Calculated properties

- wurtzite BeS [P63mc]: optB86b-vdW formation energy -1.24 eV per atom [expt.: BeS (F-43m): formation enthalpy = -55.8 kcal/mol (298 K)]
- Ga4PAs2Sb [P-4m2, No. 115]: PET-OMAD-S (machine-learned potential) formation energy -0.26 eV per atom
- RbPdO6Br [P312, No. 149]: LDA formation energy -0.63 eV per atom
- Mg2Cd2SSe2Te [Amm2]: GGA-PBEsol formation energy -0.82 eV per atom
- Ba2Sc2Ag2SeS5 [Cm]: r²SCAN formation energy -1.76 eV per atom
- Ti-Ta-Mo compound Ti2TaMo3 [Cmmm, No. 65]: LDA formation energy -0.11 eV per atom
- Si3Ge5 [P-43m]: LDA formation energy 0.02 eV per atom
- LaAuZn2Ge (lanthanum gold zinc germanide) [Imm2, No. 44]: r²SCAN formation energy -0.61 eV per atom
- Ca2ThTe3S [Amm2]: SevenNet-0 (machine-learned potential) formation energy -1.62 eV per atom
- Ga2In2AlN5 (gallium indium aluminum nitride) [R-3m, No. 166]: r²SCAN formation energy -0.23 eV per atom
- Mo2RuCu [P4mm]: optB88-vdW (remark: doubtful: it includes the strain energy of another functional's geometry) formation energy 0.21 eV per atom
- AlGa3O4F4 [P3m1]: PBEsol+D3 formation energy -2.44 eV per atom
- LuInSe2 (lutetium indium selenide) [R3m, No. 160]: r2SCAN+rVV10+SOC formation energy -1.42 eV per atom
- YH2S2Cl [P21/m, No. 11]: AM05 formation energy -1.30 eV per atom
- Ni-Pt-Co compound Ni2PtCo [P4/mmm, No. 123]: r²SCAN formation energy -0.10 eV per atom
- BaSrCa2Ge2 (barium strontium calcium germanide) [Pmn21, No. 31]: r²SCAN formation energy -0.72 eV per atom